First-principles data

We ran rev-vdW-DF2 on substitutional Mo at the Ti site 0.6 Å below the Si/Ti-terminated C54-TiSi2(131) surface (indices refer to a cell with a < b < c) and found that its height of Mo above the clean surface's top atoms is -0.73 Å, its displacement of Mo from the lattice site is 0.12 Å, its distance from Mo to the nearest Si is 2.50 Å, its distance from Mo to the nearest Ti is 3.12 Å, its Bader charge of Mo is 0.10 e and its largest displacement of a host atom is 0.08 Å.